{"compound": "cubic Fe₄MnZnO₈", "space_group": "F-43m, No. 216", "method": "r²SCAN+U", "compression modulus [GPa]": 178}
{"compound": "orthorhombic SnPd₂Ba", "space_group": "Pmmn, No. 59", "method": "PBEsol", "magnetization M [μ_B/atom]": 0.00}
{"compound": "monoclinic Ta₂SnO₆", "space_group": "C2/c, No. 15", "method": "r²SCAN+rVV10", "magnetization M [μ_B/atom]": 0.00}
{"compound": "rhombohedral Sc₂SeS", "space_group": "R-3m, No. 166", "method": "r2SCAN", "root mean square Fermi velocity [10⁵ m/s]": 4.79, "plasma frequency along the a axis [eV]": 4.38, "ħω_p,b [eV]": 4.38, "plasma frequency along the c axis [eV]": 2.53}
{"compound": "GaPbBi", "space_group": "I4mm", "method": "phonons alone in PBEsol, at 300 K, with spin-orbit coupling", "electron-phonon resistivity at 300 K (SOC included) [μΩ·cm]": 49.43, "conduction-electron mean free path at 300 K with spin-orbit effects included [nm]": 2.1}
{"compound": "beta-V2O5", "space_group": "P21/m", "experimental value": "V2O5 (Pmmn): thermal conductivity = 4.4 W/(m K) (298 K)", "method": "Boltzmann equation in r²SCAN+D4", "off-diagonal share of the lattice thermal conductivity at 300 K from r2SCAN Boltzmann transport [%]": 8.00, "lattice thermal conductivity (κxx + κyy + κzz)/3 at 300 K (r2SCAN, BTE) [W/m-K]": 6.44, "mean fractional phonon linewidth ⟨Γ/ω⟩ at T = 300 K from vdW-corrected r²SCAN [%]": 2.5, "κ_lat along the lowest-conductivity axis (T = 300 K, BTE, r²SCAN) [W/m-K]": 1.86, "lattice thermal conductivity anisotropy κ_max/κ_min at 300 K (dispersion-corrected r2SCAN)": 5.95}
{"compound": "Suzuki-type MgLi₆Br₈ (2 1 0) surface", "space_group": "Fm-3m, No. 225", "method": "r2SCAN", "surface energy γ [J/m²]": 0.24}
{"compound": "orthorhombic CuDyBaTe₃", "space_group": "Cmcm, No. 63", "method": "r2SCAN", "cell volume per atom [Å³/atom]": 31.4}
{"compound": "Sc5Si6", "space_group": "Cmmm", "method": "r2SCAN", "electron–phonon coupling constant times mean square phonon energy (r2SCAN, including any spin–orbit correction) [meV²]": 228, "r2SCAN logarithmically averaged phonon energy ħω_log, with the spin-orbit coupling correction if any [meV]": 26.3}
{"compound": "Ni3In", "space_group": "P63/mmc", "system": "(11-20) surface", "method": "r2SCAN", "surface energy γ [J/m²]": 1.54}
{"compound": "hexagonal ZnCo₃GdB", "space_group": "P6/mmm, No. 191", "method": "r²SCAN+DMFT at 600 K with a fixed double counting", "relative change in resistivity for a tenfold reduction in the assumed scattering rate [%]": 77}
{"compound": "monoclinic Ba₂GeP₂", "space_group": "P2₁/c, No. 14", "method": "r2SCAN", "magnetization M [μ_B/atom]": 0.00}
{"compound": "tetragonal AlMg₃SbO₇", "space_group": "I4mm, No. 107", "method": "r2SCAN", "cell volume per atom [Å³/atom]": 11.2}
{"compound": "trigonal Bi₂Ca₄O₉", "space_group": "P-3c1, No. 165", "method": "r2SCAN", "shear modulus μ [GPa]": 50, "Young's modulus [GPa]": 131}
{"compound": "monoclinic SrSCl (2 0 -1) surface", "space_group": "C2/m, No. 12", "method": "r²SCAN+U", "ionization potential (IP) [eV]": 5.60}
{"compound": "tetragonal Ta₂Ba₃O₇", "space_group": "I4/mmm, No. 139", "method": "r2SCAN", "remark": "without scattering by electrons; metallic, and in good metals electrons carry most of the heat; the lattice part leaves out scattering by electrons, so may be too high", "κL along a at 300 K (BTE, r2SCAN) [W/m-K]": 9.29, "BTE-calculated b-direction phonon thermal conductivity κph at 300 K in r2SCAN [W/m-K]": 9.29, "lattice thermal conductivity along the c axis at 300 K (BTE, r2SCAN) [W/m-K]": 3.79, "mean κ_lat at 300 K with no phonon–isotope scattering (r2SCAN phonon BTE) [W/m-K]": 7.49, "phonon thermal conductivity κph in the direction where it is highest, from the Boltzmann equation with r2SCAN at 300 K [W/m-K]": 9.29}
{"compound": "permingeatite (Cu₃SbSe₄)", "method": "r²SCAN, from the Fermi surface", "average plasma frequency [eV]": 1.77}
{"compound": "liebenbergite (Ni₂SiO₄)", "experimental value": "formation enthalpy = -1405.2 kJ/mol (olivine, 298.15 K)", "method": "r²SCAN+U", "formation enthalpy [eV/atom]": -2.05}
{"compound": "orthorhombic NH₃", "space_group": "P2₁2₁2₁, No. 19", "method": "the Bethe-Salpeter equation for an X-ray absorption spectrum (on r²SCAN's bands)", "N K-edge XANES first-peak cross section (BSE) [Mb]": 6.50}
{"compound": "Mg2Sn2AsP3", "space_group": "C2", "method": "HSE06", "minimum vertical separation between the two lowest conduction bands near the CBM (HSE06, up to 5 eV) [eV]": 0.30}
{"compound": "chalcopyrite ZnSiAs₂ (1 1 0) surface", "method": "r2SCAN", "ionization potential (IP) [eV]": 5.38}
{"compound": "B2 RuAl", "space_group": "Pm-3m", "method": "r²SCAN with the coupling to phonons", "r2SCAN electronic specific heat coefficient γ, including any spin-orbit correction [mJ/(mol K²)]": 5.04}
{"compound": "SrIrIn4", "space_group": "Pmma", "method": "r²SCAN, with independent particles", "thin-film extinction coefficient (k) at λ = 193 nm": 1.92, "optical constant n of the film at a wavelength of 193 nm": 0.93}
{"compound": "cubic Al₂Cd₃Ge₃O₁₂", "space_group": "Ia-3d, No. 230", "system": "gap: HSE06, wavelength: 589, thickness: 500", "method": "r²SCAN with independent particles and HSE06's gap, at 589 nm", "sub-direct-gap refractive index n(589 nm)": 1.89, "birefringence at 589 nm (if below the direct band gap)": 0.000}
{"compound": "trigonal SbTe₂", "space_group": "P-3m1, No. 164", "method": "r2SCAN", "current spin polarization P (majority minus minority) [%]": 0.00, "lowest plasma frequency ωp along any direction [eV]": 6.95, "largest principal plasma frequency [eV]": 8.13, "bulk resistivity times mean free path, ρ0λ [10⁻¹⁶ Ω m²]": 10.2, "ρ × λ (best axis) [10⁻¹⁶ Ω m²]": 8.7, "product of bulk resistivity and mean free path along the least favourable axis [10⁻¹⁶ Ω m²]": 11.1}
{"compound": "Mn5B3", "space_group": "I4/mcm", "method": "r2SCAN", "formation enthalpy [eV/atom]": -0.31}
{"compound": "MgFeGe", "space_group": "P4/nmm", "system": "(001) surface", "method": "r2SCAN", "electron work function [eV]": 3.82}
{"compound": "Pb2Ti3O8", "space_group": "C2/m", "system": "gap: HSE06, wavelength: 589, thickness: 500", "method": "an independent-particle absorption spectrum with spin-orbit coupling (r²SCAN, with HSE06's shift)", "computed optical absorption edge minus bandgap (with SOC) [eV]": 0.73, "SOC-included refractive index at a wavelength of 589 nm": 2.42, "Δn (589 nm, with SOC)": 0.090}
{"compound": "tetragonal SnZnCs₂Te₄", "space_group": "I-42m, No. 121", "method": "HSE06", "computed Eg (direct) [eV]": 2.08}
{"compound": "monoclinic ScSbS₃", "space_group": "P2₁/m, No. 11", "method": "HSE06 with spin-orbit coupling", "computed bandgap [eV]": 1.31}
{"compound": "Bi4SnTe7", "space_group": "P-3m1", "system": "temperature: 600, bands: hse06, doping: 20", "method": "Boltzmann transport at a constant relaxation time (r²SCAN's bands fitted to HSE06's, with spin-orbit coupling)", "Seebeck coefficient at 600 K and an electron concentration of 10²⁰ cm⁻³ in the constant relaxation time approximation [μV/K]": -127, "electron m*_cond at n = 10²⁰ cm⁻³ and 600 K [m₀]": 0.29, "Fermi surface complexity factor at 600 K for an electron concentration of 10²⁰ cm⁻³": 3.0, "power factor S²σ at optimal electron doping at 600 K for a relaxation time of 10 fs [μW/(cm K²)]": 16.5, "best-axis power factor S²σ at optimal electron doping at 600 K for a relaxation time of 10 fs [μW/(cm K²)]": 22.8, "n-type power factor anisotropy at 600 K (best-axis peak over worst-axis value at the same doping)": 6.0}
{"compound": "monoclinic GaZnAgTe₃", "space_group": "Cm, No. 8", "method": "HSE06", "computed bandgap [eV]": 0.98}